| Crystal | Space group | System | Theory | Remark | Result |
|---|---|---|---|---|---|
| reaction H2* + Cl* → HCl* + H* on Si-terminated PtSi(011) (axes b < a < c) precovered with 6.3 Cl per nm² | - | 1.58 nm² of surface per periodic cell | r2SCAN+rVV10//rev-vdW-DF2 | the same calculation in rev-vdW-DF2 missed its lab check on clean surfaces' barriers | transition-state energy relative to that on the clean surface, both referenced to the gas phase 1.20 eV |
| anatase TiO2 | I41/amd | Co on Ti's site, charge +2, spin 3/2, about C1 symmetry, nucleus: O with 3 Ti at 1.91 to 2.00 Å, 4.21 Å from the atom with the most spin, mean of 2 alike | HSE06 hybrid DFT | a lower, rearranged state exists; the sign means little, as η is near 1 | ¹⁷O quadrupole coupling constant -1.16 MHz; EFG asymmetry (Vxx − Vyy)/Vzz 0.92 |
| quartz (SiO₂) | P3₂21, No. 154 | complex of S substituting for O and the H interstitial, charge 0, spin 1/2, about C1 symmetry, nucleus: O with 2 Si at 1.60 to 1.61 Å, 2.4 Å from the atom with the most spin | HSE06 hybrid DFT | this charge is never the stable one | local p-channel spin population (PAW-sphere projection) 0.015 electrons |
| the reaction Rh(EtCp)(cod)* → Rh(cyclo[CH2CH2CHCHCH2CHCHCH])(EtCp)* + H* on Rh(111) precovered with 5.7 CO per nm² | - | 1.57 nm² cell, cod: 1,5-cyclooctadiene | rev-vdW-DF2 | this method missed its lab check on clean surfaces' barriers; the barrier may be too high, as the path starts above the reactants' lowest state; any barrier to entering the layer is left out | TS energy vs. gas-phase reactant -1.63 eV |
| AsH₃ on hydroxylated h-La₂O₃(0001) (10.0 OH/nm²) | - | adsorbed without dissociation, 0.83/nm² | r2SCAN+rVV10 | not checked against measurements; one of several forms of this termination; the surface is metastable, as it has a lower form; a bond of the surface opens | adsorption energy, negative when adsorption is favourable -0.38 eV |
| orthorhombic YF₃ | - | C substituting for Y | HSE06 hybrid DFT | - | nearest-neighbour C–F distance, charge state -3 1.30 Å; magnitude of the C displacement from its lattice site for defect charge -3 2.06 Å; nearest-neighbour C–F distance, charge state -4 1.37 Å; magnitude of the C displacement from its lattice site for defect charge -4 2.33 Å; nearest-neighbour C–F distance, charge state -5 1.62 Å; magnitude of the C displacement from its lattice site for defect charge -5 3.83 Å |
| monoclinic HfO₂ | - | complex of Al substituting for Hf and W substituting for Hf, charge 0, spin 1/2, about C1 symmetry, nucleus: O with 1 W at 1.93 Å and 2 Hf at 2.16 Å, 1.93 Å from the atom with the most spin | DD-PBE0 on HSE06 geometries | - | ¹⁷O isotropic hyperfine coupling constant 3.12 MHz; uniaxial hyperfine constant b of the oxygen-17 nucleus (A∥ = a + 2b) -5.73 MHz; N↑ − N↓ in the atom's Voronoi cell 0.033 electrons |
| gaseous Al(N(CH3)2)2(Me-amd) | - | 10 Pa in 100 Pa of N2, Me-amd: N,N'-dimethylacetamidinate | unimolecular rate theory on PBE0-D3(BJ) | the same calculation in ωB97M-V missed its lab check on main-group rates | log10(k_tot/s⁻¹) for one-step unimolecular decomposition at 400 °C -1.0 |
| interstitial O at the coincidence interface of Pnma NiSi(010) with two sheets of graphene | - | interfacial area of 1.13 nm² per solute, 4:21 surface-cell matching, rotated 12.6°, strains of 2.4% and 1% applied to the graphene | r2SCAN+rVV10 | not checked against measurements; an idealized interface, with no sites tried inside the graphene | free-surface segregation energy from its most stable form, which pushes one Ni off its site into an interstice, in bulk NiSi (negative if bound) (solute on the NiSi fracture surface) -3.70 eV |
| vacant N site near the boundary between Al₂SiO₅ and GaN(0001) | - | 4.1-Å depth in GaN relative to interface 1, (0001) (Ga-polar) GaN face adjoining Al₂SiO₅, bonded to 4 Ga atoms | HSE06 hybrid DFT | one site in one model; this method missed its lab check | ΔQ (+3/+1) 7.7 amu^½ Å |
| reaction Ru(acac)2(CO)2* + H* → Ru(acac)(CO)2* + Hacac* on Al/Ru-terminated RuAl(110) | - | Hacac: acetylacetone (enol), acac: acetylacetonate | harmonic transition-state theory on RPBE//rev-vdW-DF2 | the saddle is only one stage's, and another may be higher; DFT didn't follow the whole path | log10 of the site-normalized forward rate constant in s⁻¹ at unit coverages, 200 °C -6.3; log10 of the site-normalized forward rate constant in s⁻¹ at unit coverages, 300 °C -2.6; log10 of the site-normalized forward rate constant in s⁻¹ at unit coverages, 400 °C 0.0; log10 of the reverse rate constant in s⁻¹ at 300 °C, per site at unit coverages -7.4 |
| monolayer SiGeSeTe in the SnS structure (Si, Se above, Ge, Te below) | - | fixed-lattice uniform reversal | r2SCAN meta-GGA | not checked against measurements; the gap closes away from the polar form, so it's sensitive to the k-mesh | energy barrier for polarization reversal 747.03 meV per 4-atom cell |